The reaction BuNH2 → C4H11N* (in which the surface's N-Si bond parts; BuNH2 = butylamine) on a-Si3N4 slab terminated by NH2 (4.3 nm⁻²) and NH (4.3 nm⁻²) (1.16 nm² cell, gas at 10 Pa) was studied in transition-state theory on HSE06-D3(BJ)//r²SCAN+rVV10 (remark: r2SCAN+rVV10 missed its lab check on sticking probabilities; its edge-sharing tetrahedra may be unusually reactive; one patch of a glass that a learned potential made; other bonds change too; the slab has a lower form), where its decadic logarithm of the reverse reaction rate constant, k in s⁻¹, at 250 °C equals -1.1.
The reaction HfCp(NMe2)3 → C11H22HfN3* + H* (by C-H scission; HfCp(NMe2)3 = (cyclopentadienyl)tris(dimethylamido)hafnium) at a full inhibitor layer of iodoethane (bound by EtI → C2H4* + I* + ½ H2; 2.7 per nm²) on bare W(110) surface (1.48 nm² cell, gas at 10 Pa) was studied in transition-state theory on rev-vdW-DF2//r²SCAN+rVV10 (remark: not checked against measurements; a product has no bond to the surface, and might desorb; an unconfirmed saddle; the inhibitors move aside, over an unknown barrier; with estimated vibrations), where its decadic logarithm of the reverse reaction rate constant, k in s⁻¹, at 250 °C equals 9.0.